DFT results

r2SCAN gives the 99Ru Mössbauer spectrum of Y2Ru2Zn3 (C2/m) a Ru Mössbauer isomer shift with respect to ruthenium metal of 0.08 mm/s, a Ru quadrupole interaction eQV_zz of 0.54 mm/s, a main component V<sub>zz</sub> of the EFG tensor at Ru of 7.02 ×10²¹ V/m² and a η of the EFG at Ru of 0.69.

r2SCAN predicts that the Mössbauer hyperfine parameters of 99Ru in hexagonal Mg<sub>3</sub>Ru<sub>2</sub>PtSn<sub>3</sub> (P-62m) has a Ru Mössbauer isomer shift with respect to ruthenium metal of -0.65 mm/s, a Ru quadrupole interaction eQV_zz of 0.52 mm/s, a main component V<sub>zz</sub> of the EFG tensor at Ru of 6.70 ×10²¹ V/m² and a η of the EFG at Ru of 0.00.

r2SCAN gives the Mössbauer hyperfine parameters of 99Ru in orthorhombic La<sub>4</sub>RuPd<sub>3</sub> (Pmm2) a Ru Mössbauer isomer shift with respect to ruthenium metal of -0.10 mm/s, a Ru quadrupole interaction eQV_zz of 0.51 mm/s, a main component V<sub>zz</sub> of the EFG tensor at Ru of 6.59 ×10²¹ V/m² and a η of the EFG at Ru of 0.93.

r2SCAN+rVV10 predicts that the Mössbauer hyperfine parameters of 99Ru in orthorhombic La<sub>2</sub>RuC (Immm) has a Ru Mössbauer isomer shift with respect to ruthenium metal of 0.07 mm/s, a Ru quadrupole interaction eQV_zz of -2.25 mm/s, a main component V<sub>zz</sub> of the EFG tensor at Ru of -29.0 ×10²¹ V/m² and a η of the EFG at Ru of 0.07.

r2SCAN gives the 99Ru Mössbauer spectrum of ErRu2P2 (I4/mmm) a Ru Mössbauer isomer shift with respect to ruthenium metal of -0.43 mm/s, a Ru quadrupole interaction eQV_zz of 0.01 mm/s, a main component V<sub>zz</sub> of the EFG tensor at Ru of 0.09 ×10²¹ V/m² and a η of the EFG at Ru of 0.00.

r2SCAN gives the Mössbauer hyperfine parameters of 99Ru in tetragonal Ru<sub>2</sub>CrGe (P4/mmm) a Ru Mössbauer isomer shift with respect to ruthenium metal of -0.40 mm/s, a Ru quadrupole interaction eQV_zz of 0.07 mm/s, a main component V<sub>zz</sub> of the EFG tensor at Ru of 0.94 ×10²¹ V/m² and a η of the EFG at Ru of 0.22.

r2SCAN gives the 99Ru Mössbauer spectrum of BaRuV2O8 (P-3) a Ru Mössbauer isomer shift with respect to ruthenium metal of -0.18 mm/s, a Ru quadrupole interaction eQV_zz of 1.18 mm/s, a main component V<sub>zz</sub> of the EFG tensor at Ru of 15.2 ×10²¹ V/m² and a η of the EFG at Ru of 0.16.

r2SCAN predicts that the Mössbauer hyperfine parameters of 99Ru in orthorhombic VFeNiRu (Pmmm) has a Ru Mössbauer isomer shift with respect to ruthenium metal of 0.07 mm/s, a Ru quadrupole interaction eQV_zz of -0.50 mm/s, a main component V<sub>zz</sub> of the EFG tensor at Ru of -6.47 ×10²¹ V/m² and a η of the EFG at Ru of 0.04.

r2SCAN predicts that the Mössbauer hyperfine parameters of 99Ru in cubic HfFeRuAl (F-43m) has a Ru Mössbauer isomer shift with respect to ruthenium metal of -0.20 mm/s, a Ru quadrupole interaction eQV_zz of 0.01 mm/s, a main component V<sub>zz</sub> of the EFG tensor at Ru of 0.077 ×10²¹ V/m² and a η of the EFG at Ru of 0.00.

r2SCAN gives the Mössbauer hyperfine parameters of 99Ru in monoclinic La<sub>8</sub>RuRh<sub>2</sub>Pt (P2/m) a Ru Mössbauer isomer shift with respect to ruthenium metal of 0.44 mm/s, a Ru quadrupole interaction eQV_zz of -0.39 mm/s, a main component V<sub>zz</sub> of the EFG tensor at Ru of -5.03 ×10²¹ V/m² and a η of the EFG at Ru of 0.48.

r2SCAN gives the Mössbauer hyperfine parameters of 99Ru in tetragonal NbRu<sub>2</sub>Zn (P4/mmm) a Ru Mössbauer isomer shift with respect to ruthenium metal of -0.25 mm/s, a Ru quadrupole interaction eQV_zz of -0.55 mm/s, a main component V<sub>zz</sub> of the EFG tensor at Ru of -7.13 ×10²¹ V/m² and a η of the EFG at Ru of 0.00.

r2SCAN predicts that the Mössbauer hyperfine parameters of 99Ru in tetragonal Y<sub>2</sub>RuAu (P4/mmm) has a Ru Mössbauer isomer shift with respect to ruthenium metal of -0.13 mm/s, a Ru quadrupole interaction eQV_zz of -0.52 mm/s, a main component V<sub>zz</sub> of the EFG tensor at Ru of -6.68 ×10²¹ V/m² and a η of the EFG at Ru of 0.00.

r2SCAN predicts that the Mössbauer hyperfine parameters of 99Ru in cubic Ru<sub>2</sub>MnAl (Fm-3m) has a Ru Mössbauer isomer shift with respect to ruthenium metal of -0.24 mm/s, a Ru quadrupole interaction eQV_zz of -0.01 mm/s, a main component V<sub>zz</sub> of the EFG tensor at Ru of -0.14 ×10²¹ V/m² and a η of the EFG at Ru of 0.00.

r2SCAN gives the Mössbauer hyperfine parameters of 99Ru in orthorhombic LiRuO<sub>2</sub> (Pnnm) a Ru Mössbauer isomer shift with respect to ruthenium metal of -0.60 mm/s, a Ru quadrupole interaction eQV_zz of -0.81 mm/s, a main component V<sub>zz</sub> of the EFG tensor at Ru of -10.4 ×10²¹ V/m² and a η of the EFG at Ru of 0.52.

r2SCAN gives the 99Ru Mössbauer spectrum of Ni2RuRh2 (P-3m1) a Ru Mössbauer isomer shift with respect to ruthenium metal of 0.02 mm/s, a Ru quadrupole interaction eQV_zz of 0.12 mm/s, a main component V<sub>zz</sub> of the EFG tensor at Ru of 1.61 ×10²¹ V/m² and a η of the EFG at Ru of 0.00.

r2SCAN predicts that the Mössbauer hyperfine parameters of 99Ru in tetragonal CeRuIn<sub>5</sub> (P4/mmm) has a Ru Mössbauer isomer shift with respect to ruthenium metal of -0.58 mm/s.